Simulation summary

When Rh$_5$Mg$_4$Sm (P4/mmm) is calculated with r²SCAN, the volume is 16 Å³ per atom. We ran r²SCAN on AlMgGdTe$_4$ (I222) and found that its largest atomic moment is 7.04 μB, its magnetisation is 0.00 T and its lead of parallel spins over the best other order is -2 meV per magnetic atom. We ran r²SCAN on Pt$_2$Pd$_4$Eu$_2$B (Imm2) and found that its largest atomic moment is 6.58 μB, its magnetisation is 1.04 T, its size of the spin polarisation at Fermi level is 89 % and its lead of parallel spins over the best other order is 2 meV per magnetic atom. We ran r²SCAN+rVV10 on VPa$_2$O$_6$ (C2/c) and found that its mean voltage with Li down to 0.05 V is 0.32 V, its capacity for Li down to 0.05 V is 528 mAh/g and its change of volume with Li down to 0.05 V is 84 %. When AlCo$_2$SrO$_6$ (C2/m) is calculated with r²SCAN, the net moment is 0.1 μB per atom. We ran r²SCAN+U on Cr$_2$FeCa$_5$O$_8$ (Pmmm) and found that its net moment is 0.0 μB per atom. When Li$_2$SiAs$_2$ (C2/c) is calculated with r²SCAN, the energy of formation is -0.5 eV per atom. We ran GGA-PBE on ZnSr$_2$N$_2$ (I4/mmm) and found that its energy of formation is -0.6 eV per atom.